First-principles data

Compound  System  Theory  Remark  d(B–C) [Å]  Minimum adsorbate–substrate bond length d(B–Ir) [Å]  d_max(B–Ir_surf) [Å]  Vertical offset Δz from the highest non-H atom of the pre-adsorption surface [Å]
clean Ir(111)  B atom (bonded to 3 C, and to 3 Ir of the surface) of intact adsorbed BMe3, coverage 0.98 per nm²  r2SCAN+rVV10  at best metastable, as a reacted form is lower  1.61  2.55  2.57  2.1